We ran r2SCAN on Y₃Mg₇Ir₄ (C2/m, monoclinic) and found that its absorption of a small sphere in water (400 to 700 nm) is 16 μm²/μm³ and its absorption of a small sphere in water (700 to 1350 nm) is 4.7 μm²/μm³.
When Sc₂HfTe₄ (C2/m, monoclinic) is calculated with HSE06, the computed band gap is 0.0 eV.
We ran r2SCAN on TbPdGa (Pnma, orthorhombic) and found that its mean Bader basin volume (Tb) is 17.3 Å³, its mean Bader basin volume (Pd) is 23.4 Å³ and its mean Bader basin volume (Ga) is 18.1 Å³.
We ran r2SCAN+rVV10 on BiPd₂Te₂ (P6₃/mmc, hexagonal) and found that its nearest neighbours (Pd–Te) is 2.71 Å and its nearest neighbours (Bi–Pd) is 2.82 Å.